formula  system  method  remark  result
amorphous In-Ga-O with In:Ga = 1:2  O atom (of those within 4 Å) whose 1s level changes most at an O vacancy (charge +2)  LAK with a full core hole on r2SCAN geometries  such values missed their lab check; a learned potential made the glass; some sites include a lasting rearrangement of the glass  shift of the centroid of the O K-edge absorption (relative to the same atom without the defect, mean over 37 sites) -0.13 eV; shift of the centroid of the O K-edge absorption (relative to the same atom without the defect, lowest of 37 sites) -0.94 eV; shift of the centroid of the O K-edge absorption (relative to the same atom without the defect, highest of 37 sites) 0.61 eV; scatter (1σ) of the shift of the centroid of the O K-edge absorption (over 37 sites) 0.33 eV; shift of the centroid of the O K-edge absorption (relative to the same atom without the defect, mean over the 8 sites where it's bonded to 3 Ga) 0.01 eV; shift of the centroid of the O K-edge absorption (relative to the same atom without the defect, mean over the 5 sites where it's bonded to 2 In and 1 Ga) 0.02 eV
amorphous In-Ga-O with In:Ga = 1:5  hydroxyl's O at interstitial H (charge +1)  r2SCAN with a full core hole  such values missed their lab check; a learned potential made the glass; some sites include a lasting rearrangement of the glass  shift of the centroid of the O K-edge absorption (relative to the same atom without the defect, mean over the 9 sites where it's bonded to 1 In and 1 Ga) 0.93 eV; shift of the centroid of the O K-edge absorption (relative to the same atom without the defect, mean over the 4 sites where it's bonded to 1 In and 2 Ga) 0.82 eV
amorphous In-Ga-Zn-O (In:Ga:Zn = 1:2:1)  O atom (of those within 4 Å) whose 1s level changes most at an O vacancy (charge +2)  LAK with a full core hole on r2SCAN geometries  such values missed their lab check; a learned potential made the glass; some sites aren't minima in HSE06; some sites include a lasting rearrangement of the glass  shift of the centroid of the O K-edge absorption (relative to the same atom without the defect, mean over the 3 sites where it's bonded to 3 Ga) -0.10 eV; shift of the centroid of the O K-edge absorption (relative to the same atom without the defect, mean over the 3 sites where it's bonded to 2 In and 1 Ga) 0.02 eV; shift of the centroid of the O K-edge absorption (relative to the same atom without the defect, mean over the 3 sites where it's bonded to 1 In and 2 Ga) -0.29 eV; shift of the centroid of the O K-edge absorption (relative to the same atom without the defect, mean over the 4 sites where it's bonded to 1 In, 2 Ga and 1 Zn) -0.29 eV